Calculated properties

Crystal; System; Method; Result
gaseous SiMe2(tBu); name: (tert-butyl)dimethylsilicon; ωB97M-V//ωB97X-D3(BJ); "Si 3p weight in the hole orbital created by vertical ionization 67 %; C 2p weight in the hole orbital created by vertical ionization 10 %; Si 3s weight in the hole orbital created by vertical ionization 10 %; H 1s weight in the hole orbital created by vertical ionization 8 %; rms radius of the hole orbital for vertical ionization 1.8 Å"
gaseous SiH(OH)2; name: hydridodihydroxosilicon; ωB97M-V//ωB97X-D3(BJ); "Si 3p weight in the hole orbital created by vertical ionization 44 %; O 2p weight in the hole orbital created by vertical ionization 20 %; Si 3s weight in the hole orbital created by vertical ionization 20 %; H 1s weight in the hole orbital created by vertical ionization 9 %; fraction of the vertically ionized orbital outside the occupied free-atom shells 6 %; rms radius of the hole orbital for vertical ionization 1.6 Å"
gaseous SiH2(CO); name: carbonyldihydridosilicon; ωB97M-V//ωB97X-D3(BJ); "Si 3p weight in the hole orbital created by vertical ionization 55 %; Si 3s weight in the hole orbital created by vertical ionization 21 %; C 2p weight in the hole orbital created by vertical ionization 8 %; H 1s weight in the hole orbital created by vertical ionization 7 %; O 2p weight in the hole orbital created by vertical ionization 7 %; rms radius of the hole orbital for vertical ionization 1.7 Å"
gaseous SiCl2(NHtBu); name: (tert-butylamido)dichlorosilicon; ωB97M-V//ωB97X-D3(BJ); "Si 3p weight in the hole orbital created by vertical ionization 30 %; Si 3s weight in the hole orbital created by vertical ionization 24 %; Cl 3p weight in the hole orbital created by vertical ionization 22 %; N 2p weight in the hole orbital created by vertical ionization 14 %; fraction of the vertically ionized orbital outside the occupied free-atom shells 5 %; rms radius of the hole orbital for vertical ionization 1.9 Å"
gaseous SiCpF2; name: (cyclopentadienyl)difluorosilicon; ωB97M-V//ωB97X-D3(BJ); "Si 3p weight in the hole orbital created by vertical ionization 40 %; Si 3s weight in the hole orbital created by vertical ionization 24 %; C 2p weight in the hole orbital created by vertical ionization 15 %; F 2p weight in the hole orbital created by vertical ionization 12 %; fraction of the vertically ionized orbital outside the occupied free-atom shells 6 %; rms radius of the hole orbital for vertical ionization 1.7 Å"
gaseous ZnH(SiMe3); name: hydrido(trimethylsilyl)zinc; ωB97M-V//ωB97X-D3(BJ); "Si 3p weight in the hole orbital created by vertical ionization 38 %; H 1s weight in the hole orbital created by vertical ionization 35 %; C 2p weight in the hole orbital created by vertical ionization 9 %; Zn 4s weight in the hole orbital created by vertical ionization 4 %; Si 3s weight in the hole orbital created by vertical ionization 4 %; fraction of the vertically ionized orbital outside the occupied free-atom shells 8 %"
gaseous SiMe2Et; name: ethyldimethylsilicon; ωB97M-V//ωB97X-D3(BJ); "Si 3p weight in the hole orbital created by vertical ionization 66 %; H 1s weight in the hole orbital created by vertical ionization 11 %; Si 3s weight in the hole orbital created by vertical ionization 11 %; C 2p weight in the hole orbital created by vertical ionization 8 %; rms radius of the hole orbital for vertical ionization 1.7 Å"
gaseous SiFClI; name: chlorofluoroiodosilyl radical; ωB97M-V//ωB97X-D3(BJ); "Si 3p weight in the hole orbital created by vertical ionization 30 %; Si 3s weight in the hole orbital created by vertical ionization 25 %; I 5p weight in the hole orbital created by vertical ionization 24 %; Cl 3p weight in the hole orbital created by vertical ionization 12 %; F 2p weight in the hole orbital created by vertical ionization 5 %; fraction of the vertically ionized orbital outside the occupied free-atom shells 5 %"
gaseous Si(OEt)3; name: triethoxosilicon; ωB97M-V//ωB97X-D3(BJ); "Si 3p weight in the hole orbital created by vertical ionization 31 %; O 2p weight in the hole orbital created by vertical ionization 29 %; Si 3s weight in the hole orbital created by vertical ionization 27 %; fraction of the vertically ionized orbital outside the occupied free-atom shells 6 %; rms radius of the hole orbital for vertical ionization 1.7 Å"
gaseous ZnH(SiH3); name: hydrido(silyl)zinc; ωB97M-V//ωB97X-D3(BJ); "Si 3p weight in the hole orbital created by vertical ionization 46 %; H 1s weight in the hole orbital created by vertical ionization 40 %; Si 3s weight in the hole orbital created by vertical ionization 4 %; fraction of the vertically ionized orbital outside the occupied free-atom shells 9 %; rms radius of the hole orbital for vertical ionization 2.0 Å"
gaseous SiEt2Cl; name: chlorodiethylsilicon; ωB97M-V//ωB97X-D3(BJ); "Si 3p weight in the hole orbital created by vertical ionization 56 %; Si 3s weight in the hole orbital created by vertical ionization 13 %; C 2p weight in the hole orbital created by vertical ionization 11 %; Cl 3p weight in the hole orbital created by vertical ionization 10 %; H 1s weight in the hole orbital created by vertical ionization 4 %; rms radius of the hole orbital for vertical ionization 1.8 Å"
gaseous Sc(SiH3)Cl2; name: dichloro(silyl)scandium; ωB97M-V//ωB97X-D3(BJ); "Si 3p weight in the hole orbital created by vertical ionization 60 %; Sc 3d weight in the hole orbital created by vertical ionization 11 %; H 1s weight in the hole orbital created by vertical ionization 10 %; Sc 4s weight in the hole orbital created by vertical ionization 7 %; fraction of the vertically ionized orbital outside the occupied free-atom shells 7 %; rms radius of the hole orbital for vertical ionization 1.7 Å"
gaseous SiHF; name: fluorosilylene; ωB97M-V//ωB97X-D3(BJ); "Si 3p weight in the hole orbital created by vertical ionization 43 %; Si 3s weight in the hole orbital created by vertical ionization 26 %; H 1s weight in the hole orbital created by vertical ionization 19 %; F 2p weight in the hole orbital created by vertical ionization 8 %; rms radius of the hole orbital for vertical ionization 1.6 Å"
gaseous SiBr(NMe2)2; name: bromobis(dimethylamido)silicon; ωB97M-V//ωB97X-D3(BJ); "Si 3p weight in the hole orbital created by vertical ionization 34 %; N 2p weight in the hole orbital created by vertical ionization 20 %; Si 3s weight in the hole orbital created by vertical ionization 20 %; Br 4p weight in the hole orbital created by vertical ionization 14 %; rms radius of the hole orbital for vertical ionization 2.0 Å"
gaseous SiF(NH2)2; name: diamidofluorosilicon; ωB97M-V//ωB97X-D3(BJ); "Si 3p weight in the hole orbital created by vertical ionization 35 %; Si 3s weight in the hole orbital created by vertical ionization 26 %; N 2p weight in the hole orbital created by vertical ionization 20 %; F 2p weight in the hole orbital created by vertical ionization 6 %; fraction of the vertically ionized orbital outside the occupied free-atom shells 6 %; rms radius of the hole orbital for vertical ionization 1.6 Å"
gaseous SiCpMe; name: (cyclopentadienyl)(methyl)silicon; ωB97M-V//ωB97X-D3(BJ); "Si 3p weight in the hole orbital created by vertical ionization 43 %; Si 3s weight in the hole orbital created by vertical ionization 32 %; C 2p weight in the hole orbital created by vertical ionization 17 %; rms radius of the hole orbital for vertical ionization 1.8 Å"
gaseous SiMe(SH); name: methyl(sulfanyl)silicon; ωB97M-V//ωB97X-D3(BJ); "Si 3p weight in the hole orbital created by vertical ionization 41 %; Si 3s weight in the hole orbital created by vertical ionization 27 %; S 3p weight in the hole orbital created by vertical ionization 14 %; C 2p weight in the hole orbital created by vertical ionization 9 %; fraction of the vertically ionized orbital outside the occupied free-atom shells 4 %; rms radius of the hole orbital for vertical ionization 1.8 Å"
gaseous SiH2Cl; name: chlorosilyl radical; ωB97M-V//ωB97X-D3(BJ); "Si 3p weight in the hole orbital created by vertical ionization 61 %; Cl 3p weight in the hole orbital created by vertical ionization 14 %; Si 3s weight in the hole orbital created by vertical ionization 12 %; H 1s weight in the hole orbital created by vertical ionization 8 %; fraction of the vertically ionized orbital outside the occupied free-atom shells 4 %; rms radius of the hole orbital for vertical ionization 1.7 Å"
gaseous SiH(NH2); name: amidohydridosilicon; ωB97M-V//ωB97X-D3(BJ); "Si 3p weight in the hole orbital created by vertical ionization 51 %; Si 3s weight in the hole orbital created by vertical ionization 28 %; H 1s weight in the hole orbital created by vertical ionization 16 %; rms radius of the hole orbital for vertical ionization 1.6 Å"
gaseous SiH(NSi2H6); name: (disilylamido)hydridosilicon; ωB97M-V//ωB97X-D3(BJ); "Si 3p weight in the hole orbital created by vertical ionization 49 %; Si 3s weight in the hole orbital created by vertical ionization 26 %; H 1s weight in the hole orbital created by vertical ionization 17 %; N 2p weight in the hole orbital created by vertical ionization 5 %; rms radius of the hole orbital for vertical ionization 1.7 Å"
gaseous SiMe2(SH); name: dimethyl(sulfanyl)silicon; ωB97M-V//ωB97X-D3(BJ); "Si 3p weight in the hole orbital created by vertical ionization 52 %; S 3p weight in the hole orbital created by vertical ionization 16 %; Si 3s weight in the hole orbital created by vertical ionization 14 %; H 1s weight in the hole orbital created by vertical ionization 6 %; C 2p weight in the hole orbital created by vertical ionization 6 %; rms radius of the hole orbital for vertical ionization 1.9 Å"
gaseous Si3H8; name: trisilane; ωB97M-V//ωB97X-D3(BJ); "Si 3p weight in the hole orbital created by vertical ionization 80 %; H 1s weight in the hole orbital created by vertical ionization 13 %; fraction of the vertically ionized orbital outside the occupied free-atom shells 5 %; rms radius of the hole orbital for vertical ionization 2.1 Å"
gaseous SiH2(OiPr); name: dihydrido(isopropoxo)silicon; ωB97M-V//ωB97X-D3(BJ); "Si 3p weight in the hole orbital created by vertical ionization 58 %; O 2p weight in the hole orbital created by vertical ionization 14 %; Si 3s weight in the hole orbital created by vertical ionization 13 %; H 1s weight in the hole orbital created by vertical ionization 9 %; rms radius of the hole orbital for vertical ionization 1.7 Å"
gaseous SiCl2(SH); name: dichloro(sulfanyl)silicon; ωB97M-V//ωB97X-D3(BJ); "Si 3p weight in the hole orbital created by vertical ionization 31 %; Si 3s weight in the hole orbital created by vertical ionization 23 %; Cl 3p weight in the hole orbital created by vertical ionization 22 %; S 3p weight in the hole orbital created by vertical ionization 19 %; fraction of the vertically ionized orbital outside the occupied free-atom shells 5 %; rms radius of the hole orbital for vertical ionization 1.9 Å"